Computed values

crystal	system	method	⁶⁹Ga nuclear quadrupole coupling eQV_zz/h [MHz]	integrated spin magnetization in the atom's Voronoi volume [electrons]
wurtzite GaN	Sc_Ga-Fe_Ga complex, charge +1, spin 2, about C1 symmetry, nucleus: Ga with 4 N at 1.93 to 2.00 Å, 3.18 Å from the atom with the most spin	r2SCAN on HSE06 geometries	18.2	0.013